Formula & Space group & Functional & Compression modulus [GPa] \\
\hline
AlZn$_{2}$KO$_{4}$ & I$\bar{4}$2m, tetragonal & DFT-PBEsol & 108 \\
L12 TiNi3 & Pm-3m & AM05 & 213 \\
CuCdPt$_{2}$ & P4/mmm, tetragonal & DFT-PBEsol & 195 \\
In$_{2}$Al$_{4}$P$_{5}$Bi & P3m1, trigonal & DFT-PBEsol & 69 \\